| Compound | Case | Theory | Remark | Gain in potential energy (at 61.8 fs) [eV] | Gain in potential energy (at 180.7 fs) [eV] | Gain in potential energy (at 335.5 fs) [eV] |
|---|---|---|---|---|---|---|
| rearranged form of amorphous SiO2 with F | one impact of a neutral 50 eV Ar atom, incident along the normal, aimed at a point 0.1 Å from the middle of the widest gap between the top atoms, on a line that passes 1.84 Å from F 0.5 Å below the top and 1.56 Å from O 1.2 Å below the top, slab at 0 K, depths below the host's highest atom, negative above it | r2SCAN molecular dynamics | the total energy wasn't well conserved; one trajectory, not a mean; a learned potential made the glass | 25.63 | 27.41 | 20.06 |